Computed values

[hybrid DFT (HSE06)] Zr2V2C3N (C2/m): calculated bandgap energy = 0.00 eV
[PBEsol+D3(BJ)] ordered CdTe0.75Se0.25 (Cm): calculated bandgap energy = 0.59 eV
[DFT (LDA)] KInGe2O6 (C2/c), (001) facet, film 8.2 angstroms in thickness: calculated bandgap energy = 0.65 eV
[hybrid DFT (HSE06)] Pt3Ni (Pmmm): calculated bandgap energy = 0.00 eV
[r2SCAN+rVV10] Mg4Rh3Cu (I4/mmm), (100) facet, film 6.6 angstroms in thickness: calculated bandgap energy = 0.00 eV
[DFT (PBEsol)] NiV2S4 (C2/m), (001) facet, film 10.4 angstroms in thickness: calculated bandgap energy = 0.00 eV
[HSE03] Ta7Ir6 (R-3m), (10-11) facet, film 8.9 angstroms in thickness: calculated bandgap energy = 0.00 eV
[vdW-DF3-opt1] YScPd2 (Fm-3m), (110) facet, film 4.8 angstroms in thickness: calculated bandgap energy = 0.00 eV
[DFT (LDA)] PdNiSn4 (P4/mmm): calculated bandgap energy = 0.00 eV
[hybrid DFT (HSE06)] CoNi2Al2, (10-11)-oriented slab, ~9 Å thick, indexed on the ordered crystal's axes, outermost Al replaced by Si: calculated bandgap energy = 0.00 eV
[DFT (r2SCAN)] ZrTaN3 (Pnma), (001) facet, film 12.0 angstroms in thickness: calculated bandgap energy = 0.57 eV
[hybrid DFT (HSE06)] Sr5N2S2 (C2/m): calculated bandgap energy = 1.67 eV
[hybrid DFT (HSE06)] La2NiAgZn (P21/m): calculated bandgap energy = 0.00 eV
[hybrid DFT (HSE06)] NiPt2Ag5 (Cmmm): calculated bandgap energy = 0.00 eV
[DFT (PBEsol)] NbV2C2 (R-3m), (11-20) facet, film 6.0 angstroms in thickness: calculated bandgap energy = 0.00 eV
[HSE03] NaMoF6 (Fm-3m), (001) facet, film 8.4 angstroms in thickness: calculated bandgap energy = 1.93 eV
[DFT (LDA)] UFeGa (P-62m): calculated bandgap energy = 0.00 eV
[HSE12s+SOC] Hf4Bi5Sb3 (Fmm2): calculated bandgap energy = 0.00 eV
[DFT (r2SCAN)] Cs2NbCl4I2 (I4/mmm), (100) facet, film 3.9 angstroms in thickness: calculated bandgap energy = 0.00 eV
[HLE16] Al3As2Sb (P63mc), (10-10) facet, film 3.6 angstroms in thickness: calculated bandgap energy = 2.23 eV
[hybrid DFT (HSE06)] ordered Cs2S0.5Se0.5 (R-3m): calculated bandgap energy = 2.72 eV
[DFT (LDA)] Mg4IrPtSi2 (P-6m2), (11-20) facet, film 6.3 angstroms in thickness: calculated bandgap energy = 0.00 eV
[r2SCAN50] Li5SbO5 (C2/m): calculated bandgap energy = 8.28 eV
[GW (G0W0 from r2SCAN)] CsBH4 (F-43m), (001) surface, 10.8 Å film (remark: doubtful): calculated bandgap energy = 8.91 eV